1. AlB2-type MgB2 [P6/mmm], (10-11)-oriented surface: r2SCAN+rVV10 surface energy γ 2.09 J m-2
2. W18C19 [P-6], (23-50)-oriented surface: r2SCAN surface energy γ 3.40 J m-2